DFT results

Task: estimate the r²SCANh result for tetragonal Zn2SnGeP4 [I-4] (remark: without LO-TO splitting).
Answer: ω_max(Γ) 382 1/cm